Calculated properties

| formula | case | functional | result |
|---|---|---|---|
| zinc-blende GeSi | Fe_Si | DD-RSH-CAM | d_min(Fe–Ge), q = 0 2.44 Å; Fe off-site displacement, q = 0 0.08 Å; d_min(Fe–Ge), q = -1 2.43 Å; Fe off-site displacement, q = -1 0.06 Å; d_min(Fe–Ge), q = -2 2.41 Å; Fe off-site displacement, q = -2 0.08 Å |
| diamond-cubic Ge | Fe_i | r2SCAN | d_min(Fe–Ge), q = +1 2.49 Å; d_min(Fe–Ge), q = 0 2.42 Å |